{"formula": "4H-SiC", "sg": "P63mc", "case": "Ca on Si's site, 4H polytype, charge +1, spin 3/2, on the quasi-cubic site of Si, about Cs symmetry, nucleus: C with 4 Si at 1.86 to 1.90 Å, 5.54 Å from the atom with the most spin, mean of 2 alike", "xc": "HSE06", "remark": "a state with opposed spins is lower; the ground state is unsure", "¹³C hyperfine tensor eigenvalue with the smallest absolute value [MHz]": 0.54, "¹³C hyperfine principal value A_2 (intermediate in magnitude) [MHz]": 0.66, "¹³C hyperfine tensor eigenvalue with the largest absolute value [MHz]": 7.95, "core contribution to A_iso(¹³C) [MHz]": -2.71}